{"formula": "Si(GeH3)3-GeH3 + HO2⁻ reaction in aqueous solution (Si–Ge bond oxidation, SiGe cluster model)", "case": "microsolvated by 3 additional H2O, c(etchant) = 1 mol/L, oxidation in multiple steps", "xc": "r2SCAN-D4/SMD//B3LYP-D4", "remark": "this method missed its lab check; the change with temperature is unreliable; ωB97M-V's barriers for Ge and SiGe are far above those from measured etch rates", "log10 of the per-bond transition state theory rate in s⁻¹ at 80 °C in 1 M etchant": 5.2}
{"formula": "aqueous cleavage of the B-N bond of B(OH)2-NHB(NH2)2 (a cluster model of boron nitride) by water", "case": "associative pathway in pure water, 3 extra explicit H2O", "xc": "PBE0-D3(BJ)/SMD//B3LYP-D4", "remark": "this method missed its lab check; in ωB97M-V/SMD it lies below a neighboring minimum, so is no barrier from that side", "free energy of the B–O bond-forming transition state TS1 relative to the isolated reactants at 25 °C [kJ/mol]": 57.7}
{"formula": "polar o-phase (Pca21) HfO2 (101) film with 8 layers of metal ions and vacuum on both sides", "case": "biaxially strained by +3%, positive and negative faces capped with OH⁻ and H⁺ respectively, 1 of each per 39 Å² cell, polar axis [001]", "xc": "r2SCAN+rVV10", "remark": "not checked against measurements", "interlayer spacing between cation layers 1 and 2 (numbered from the positively polarized surface) [Å]": 1.319, "interlayer spacing between cation layers 2 and 3 (numbered from the positively polarized surface) [Å]": 1.958, "interlayer spacing between cation layers 3 and 4 (numbered from the positively polarized surface) [Å]": 1.713, "interlayer spacing between cation layers 4 and 5 (numbered from the positively polarized surface) [Å]": 1.807, "interlayer spacing between cation layers 5 and 6 (numbered from the positively polarized surface) [Å]": 1.725, "interlayer spacing between cation layers 6 and 7 (numbered from the positively polarized surface) [Å]": 1.889}
{"formula": "polar o-phase (Pca21) Hf0.5Zr0.5O2 (011) film with 8 layers of metal ions and vacuum on both sides", "case": "polar axis: c, cation order: alternating Hf/Zr planes, cell: 1×2 (75 Å²), adsorbates per cell: 3 OH⁻ (positive face) and 3 H⁺ (negative face)", "xc": "PBEsol on r2SCAN+rVV10 geometries", "remark": "not checked against measurements; it may have no barrier to the lower form; sensitive to the arrangement of H; only metastable", "vacuum level of the positively polarized surface relative to the negatively polarized surface [eV]": 0.04}
{"formula": "interstitial H in amorphous Ga-Zn oxide (Ga:Zn = 2:1)", "case": "168-atom sample no. 3, Fermi level at the conduction band minimum, against ½H2", "xc": "DD-PBE0", "remark": "a learned potential made the glass; not checked against measurements; includes a lasting rearrangement of the glass", "formation energy of a hydroxyl with two nearby trapped electrons at the most stable site in charge state -1 [eV]": -0.62}
{"formula": "Me-amd transfer from adsorbed Al(N(CH3)2)2(Me-amd) to the Al/Ir-terminated IrAl(110) surface (leaving adsorbed Al(N(CH3)2)2)", "case": "Me-amd: N,N'-dimethylacetamidinate", "xc": "rev-vdW-DF2", "Al-N bond length in the transition state (breaking bond) [Å]": 2.61, "absolute value of the transition-state imaginary frequency, frozen slab [cm-1]": 77, "net adsorbate charge at the transition state from Bader analysis [e]": 0.14, "ΔE_ZPE‡ for the forward reaction [eV]": -0.03}
{"formula": "amorphous Si3N4 with NH2 and NH surface densities of 4.3 and 4.3 nm⁻²", "case": "etch step (*N)2(*NH)SiF + HF(g) + H2O(g) → (*N)(*NH)SiF2 + *NH + H2O(g) (HF breaking the Si-N back bond (to *N), with H2O as the proton's relay), 1.16 nm² slab cell, reaction at the Si with starting bonds of 1.61 Å to F and 1.70, 1.78 and 1.82 Å to N, of which the 1.78 Å one is cleaved", "xc": "transition-state theory on RPBE//r2SCAN+rVV10", "remark": "r2SCAN+rVV10 missed its lab check on barriers; a lower path may exist; its edge-sharing tetrahedra may be unusually reactive; one patch of a glass that a learned potential made; one site of one small amorphous model; the surface is metastable, as it has a lower form", "log₁₀[k(25 °C)/s⁻¹] for reaction from the adsorbed complex": -18.3, "log₁₀[k(250 °C)/s⁻¹] for reaction from the adsorbed complex": -5.5, "log₁₀[k(600 °C)/s⁻¹] for reaction from the adsorbed complex": 1.3}
{"formula": "OH⁻-induced rupture of the Si–Si bond in the model silicon cluster SiH3-SiH3 in water", "case": "3 additional explicit H₂O, etchant at 1 mol L⁻¹, associative reaction path", "xc": "DLPNO-CCSD(T)/CBS//B3LYP-D4 plus ωB97M-V/SMD solvation", "remark": "this method missed its lab check", "free energy of the pre-reaction complex with respect to the isolated reactants at 25 °C [kJ/mol]": 29.7, "free energy of the Si–O bond-forming transition state TS1 relative to the isolated reactants at 25 °C [kJ/mol]": 56.0, "free energy of intermediate 1 (adduct) at 25 °C with respect to the separated reactants [kJ/mol]": 41.1, "G(TS2) − G(separated reactants) for the Si–Si bond-breaking step at 25 °C [kJ/mol]": 45.4, "relative free energy of the bond-cleaved second intermediate bearing a new group on its center (25 °C, sum of isolated reactants set to zero) [kJ/mol]": 26.9, "G_rel of the 3rd TS (H transfer, T = 25 °C, zero at separated reactants) [kJ/mol]": 31.2}
{"formula": "bare TiN(100)", "case": "reaction MoCl5 → MoCl4* + Cl* at a full inhibitor layer of pivalic acid (bound by tBuCOOH → C5H9O2* + ½ H2; 3.9 per nm²), 1.78 nm² cell", "xc": "optB88-vdW//r2SCAN+rVV10", "remark": "not checked against measurements; a product has no bond to the surface, and might desorb; the reference layer relaxed to a lower form", "reaction energy from the separated reactants to the adsorbed products [eV]": -1.61}
{"formula": "reaction Al(Me-amd)(CH3)* → Al(Me-amd)* + CH3* on Ru(0001)", "case": "Me-amd: N,N'-dimethylacetamidinate", "xc": "optB88-vdW//rev-vdW-DF2", "remark": "this method puts whole depositions too far uphill", "ΔE_rxn (species adsorbed separately) [eV]": 0.24}
{"formula": "Ta(CH3OH)N adsorbed on the N-terminated (10-11) surface of ε-TaN", "xc": "RPBE//rev-vdW-DF2", "remark": "the same calculation in rev-vdW-DF2 missed its lab check", "formation energy referenced to solid Ta and gas-phase CH4, H2O, NH3 and H2 [eV]": 0.45}
{"formula": "cleavage of the Si–O bond by HF in water for the Si(OH)3-OSi(OH)3 cluster model of SiO2", "case": "3 additional explicit H₂O, etchant at 1 mol L⁻¹, associative reaction path", "xc": "PBE0-D3(BJ)/SMD//B3LYP-D4", "remark": "this method missed its lab check", "Gibbs energy ΔG of the post-reactive complex relative to the reactants at infinite separation (25 °C) [kJ/mol]": -3.6}